Computed values

Compound & Case & Theory & Remark & Result \\
\hline
AlN (aluminum nitride) & Hf–vacancy complex (Hf_Al–V_Al), charge 0, spin 1, about Cs symmetry, nucleus: Al with 4 N at 1.87 to 1.89 Å, 1.87 Å from the atom with the most spin, mean of 2 alike, the lower in isotropic coupling's size of 2 such & DD-PBE0 on HSE06 geometries & the sign means little, as η is near 1 & ²⁷Al quadrupolar coupling constant -3.04 MHz \\
a-InGaZnO (In:Ga:Zn = 1:1:4) & H atom (neighbours Zn at 1.59 Å (which has 3 O); nearest O at 2.59 and 2.66 Å) at interstitial H (charge -1; as H on metal; nearest metals Zn at 1.6 Å, Ga at 2.2 Å, Ga at 2.6 Å, Ga at 3.0 Å and Zn at 3.1 Å) & HSE06 on r2SCAN geometries & such values missed their lab check, which had only other elements; a learned potential made the glass; usually not the lowest form at this charge; includes a lasting rearrangement of the glass & ²H QCC (C_Q) 0.070 MHz; quadrupole asymmetry parameter η 0.08 \\
Ge(110), with one H on each top Ge atom & etch step (*Ge)(*GeH)2Ge(NH2) + H2O(g) → (*Ge)(*GeH)Ge(NH2)(OH) + *GeH2 (H2O breaking the Ge-Ge chain bond), 1.36 nm² cell & rev-vdW-DF2//r2SCAN+rVV10 & not checked against measurements & ΔE_ads prior to reaction (< 0 when bound) -0.35 eV; ΔE_rxn from isolated reactants to product 1.04 eV \\
amorphous In₂O₃ (a-In₂O₃) & In atom (bonded to 6 O at 2.13 to 2.27 Å), defect-free, quenched sample 5 & r2SCAN meta-GGA & such values missed their lab check, which had only other elements; a learned potential made the glass & indium-115 quadrupolar coupling C_Q 151 MHz; quadrupole asymmetry parameter η 0.80 \\
CH₃CH(CH₃)OH coadsorbed with EtCp on Rh(111) (EtCp preadsorbed at 1.9 nm⁻²) & 1.57 nm² cell & r2SCAN+rVV10//rev-vdW-DF2 & the same calculation in rev-vdW-DF2 missed its lab check on clean surfaces; the slab's lower magnetic state isn't used; the clean surface's cell may differ in width; it binds differently on the clean surface & change in adsorbate binding energy from the clean surface (positive = weakened, negative = strengthened) 0.23 eV \\
a-InGaZnO (In:Ga:Zn = 10:1:1) & In atom (neighbours O at 2.19, 2.23, 2.23, 2.29 and 2.42 Å; H at 1.78 Å; nearest metal Zn at 2.94 Å; 1.78 Å from the defect) at an O vacancy holding one H (charge -1; as H on metal; the missing O was bonded to 4 In; nearest metals In at 1.7 Å, In at 1.9 Å, In at 2.6 Å, In at 2.6 Å and In at 4.0 Å) & r2SCAN meta-GGA & such values missed their lab check, which had only other elements; a learned potential made the glass; it may ionize in a larger cell; metals trap two of the electrons, and in HSE06 such forms are almost never as stable as charge +1 & indium-115 quadrupolar coupling C_Q -293 MHz; quadrupole asymmetry parameter η 0.26 \\
CuAu-type InGaAs₂ & Be–H complex (Be_Ga–Hᵢ), In and Ga in alternate (001) planes (the real alloy is mostly random), charge 0, Cs symmetry, local vibrational mode: the 4th highest of 6, a bend or wag of H across its bonds to As and Be & r2SCAN meta-GGA & the cell may be too small & kinetic energy distribution (KED) fraction for the H atom in the defect 0.87; kinetic energy distribution (KED) fraction for the Be atom in the defect 0.09; fraction of the mode's kinetic energy on one As atom 1.53 Å from the defect H atom 0.02; polar angle θ of the displacement relative to c (defect H) 39 deg \\
InGaZnO₄ (amorphous, quench rate = 3 K/ps) & O atom (bonded to 2 In and 2 Ga at 1.88 to 2.35 Å), defect-free, quenched sample 6 & r2SCAN meta-GGA & such values missed their lab check; a learned potential made the glass & ¹⁷O quadrupole coupling constant (C_Q) 2.58 MHz; quadrupole asymmetry parameter η 0.48 \\
alpha-AlF₃ (01-12) slab with one surplus AlF₃ formula unit on the surface & added Al atom (originally bonded to 5 F) carrying 2 PEt3, 1.92 nm² cell & r2SCAN+rVV10 & a state may be metastable & atoms-in-molecules (AIM) Bader charge of Al 2.50 e; summed ligand Bader charge 0.28 e; distance the Al atom is displaced outwards 0.76 angstrom; shortest bond distance from the Al atom to the surface 1.82 angstrom; number of remaining Al–surface bonds 2 \\
amorphous In-Ga-Zn oxide (In:Ga:Zn = 1:4:1) & O atom (bonded to 1 In, 2 Ga and 1 Zn; 2.73 Å from the defect) at an O vacancy (charge 0; the missing O was bonded to 1 In, 1 Ga and 1 Zn; nearest metals In at 2.3 Å, Zn at 2.3 Å, Ga at 2.6 Å, Ga at 2.6 Å and Zn at 3.2 Å) & r2SCAN meta-GGA & not checked against measurements; a learned potential made the glass; it may ionize in a larger cell; includes a lasting rearrangement of the glass; with the core hole its sign may differ & O 1s binding energy shift without final-state effects, relative to the O average in the defect-free film -0.18 eV; ΔE_B(O 1s, initial state) with respect to the same site in the defect-free cell -0.13 eV \\
SiH₂CH₃ adsorbate on the Si-terminated (111) surface of CoSi₂ precovered with 3.4 C₂H₅C₅H₄ per nm² & 1.49 nm² cell & RPBE//rev-vdW-DF2 & the same calculation in rev-vdW-DF2 missed its lab check on clean surfaces; the layer has a lower arrangement that the search missed; the clean surface's cell may differ in width & change in adsorbate binding energy from the clean surface (positive = weakened, negative = strengthened) 0.52 eV \\
amorphous In-Ga-Zn oxide (In:Ga:Zn = 4:2:3) & H atom (neighbours Zn at 1.64 Å (which has 3 O), In at 2.15 Å (4 O); nearest O at 2.78 and 2.79 Å) at an O vacancy holding one H (charge 0; as H on metal; the missing O was bonded to 2 In and 2 Zn; nearest metals In at 1.9 Å, Zn at 2.2 Å, In at 2.3 Å, Zn at 2.3 Å and In at 3.3 Å) & HSE06 on r2SCAN geometries & not checked against measurements; a learned potential made the glass; this form is never the stable one in HSE06 & ¹H Fermi contact hyperfine coupling 96 MHz; ¹H hyperfine interaction along the principal axis of weakest coupling 93.0 MHz; ¹H A-tensor principal value (middle by absolute value) 94.0 MHz; ¹H A-tensor principal value (largest by absolute value) 101 MHz \\